Computed values

scalar-relativistic MP2 run on an isolated pair of neutral Be and Cd atoms, lowest electronic state found, relative to the separate atoms (remark: not checked against measurements; less sure, as one determinant describes the pair poorly) finished: two-body interaction energy at 0.7 Å separation = 157.2 eV, two-body interaction energy at 2.2 Å separation = 0.951 eV
r²SCAN run on GaAs (F-43m) with Se on 3.7% of the As sites (8.1×10²⁰ cm⁻³), periodic array of neutral dopants, at the undoped r2SCAN lattice (remark: not checked against measurements) finished: SOC-induced change in EF − E_CBM (undoped host, rigid-band approximation, same electron concentration) = -0.001 eV